{"formula": "F6FeNa2", "sg": "I4/mmm", "xc": "r2SCAN+U", "theoretical density [g/cc]": 3.22}
{"formula": "Sc3Fe4Ge4", "sg": "Immm", "xc": "r2SCAN", "theoretical density [g/cc]": 6.16}
{"formula": "F6NbV", "sg": "Fm-3m", "xc": "r2SCAN+U", "remark": "elastically unstable", "theoretical density [g/cc]": 3.26}
{"formula": "CoIrPt2", "sg": "R3m", "xc": "r2SCAN", "theoretical density [g/cc]": 18.9}
{"formula": "CeHSe", "sg": "P63/mmc", "xc": "r2SCAN", "theoretical density [g/cc]": 6.40}
{"formula": "CaO12S3Sn", "sg": "R3c", "xc": "r2SCAN", "theoretical density [g/cc]": 2.86}
{"formula": "AuCo6La12", "sg": "Im-3", "xc": "r2SCAN", "theoretical density [g/cc]": 7.15}
{"formula": "La2MnO6Sn", "sg": "R-3", "xc": "r2SCAN+U", "theoretical density [g/cc]": 6.74}
{"formula": "AuGe2La", "sg": "Cmcm", "xc": "r2SCAN", "theoretical density [g/cc]": 8.96}
{"formula": "NiO3Y", "sg": "R-3c", "xc": "r2SCAN+U", "theoretical density [g/cc]": 6.19}
{"formula": "AlCeRu", "sg": "Pnma", "xc": "r2SCAN", "theoretical density [g/cc]": 7.65}
{"formula": "YGa2BO6", "sg": "C2/c", "xc": "r2SCAN", "theoretical density [g/cc]": 4.87}
{"formula": "O6RhSr2Ta", "sg": "I4/m", "xc": "r2SCAN", "theoretical density [g/cc]": 7.37}
{"formula": "C14H14N2S3", "sg": "P-1", "xc": "r2SCAN+rVV10", "theoretical density [g/cc]": 1.48}
{"formula": "AgAsO5Zr", "sg": "C2/c", "xc": "r2SCAN", "theoretical density [g/cc]": 5.24}
{"formula": "Au3CuSb4Sr2", "sg": "P-4m2", "xc": "r2SCAN+rVV10", "theoretical density [g/cc]": 8.85}